Formula & Space group & System & expt. & Theory & Remark & Result \\
\hline
Hg4BeS4Te & Imm2 & - & - & optB86b-vdW & - & computed band gap 0.0 eV \\
In4GaAs5 & I-4 & - & - & mBEEF & - & volume per atom 27 Å^3/atom \\
Cu2HfBr6 & R-3 & - & - & DFT-r2SCAN & - & orientationally averaged electronic relative permittivity ε_r,∞ 4.632; n_∞ (orientational average) 2.152 \\
W2InGaO8 & Imm2 & pressurized to 6 GPa & - & WC & - & computed band gap 0.0 eV \\
ScZrCu4Ga2 & P-6m2 & - & - & MACE-MPA-0 (machine-learned potential) & - & wavenumber of the lowest-lying optical phonon at the Brillouin zone centre (negative if imaginary) 86.95 1/cm \\
Si6GeCSn4 & C2 & - & - & DFT-HSE06 & - & ω_max(Γ) of the simulation cell 593.1 1/cm; ΔH_mix relative to Si3GeSn2 (Imm2) and Si3CSn2 (Imm2) -30.65 meV atom⁻¹ \\
BeO & F-43m & - & BeO (P63mc): transverse speed of sound 7280 m/s (porosity 0.006); BeO (hexagonal, P63mc): Debye temperature 1260 K & DFT-PBEsol & - & v_t (polycrystal) 7.130 km/s; Debye temperature (elastic) 1234 K \\
Li5InO4 & P2/m & - & - & DFT-r2SCAN & - & volume per atom 9 Å^3/atom \\
BaMg4Ga2Pb & P4/mmm & - & - & PET-OMAD-S (machine-learned potential) & - & wavenumber of the lowest-lying optical phonon at the Brillouin zone centre (negative if imaginary) 62.53 1/cm \\
BaGaAlTe4 & P4/nbm & - & - & DFT-PBEsol & - & Debye temperature (elastic) 168.6 K \\
Nb2C & P-3m1 & under biaxial strain of +2.4% in the (10-10) plane & - & SevenNet-0 (machine-learned potential) & without LO-TO splitting & highest optical phonon frequency at Γ 528 1/cm \\
TiCo2Al3 & P4/mmm & - & - & DFT-r2SCAN & - & volume per atom 13 Å^3/atom \\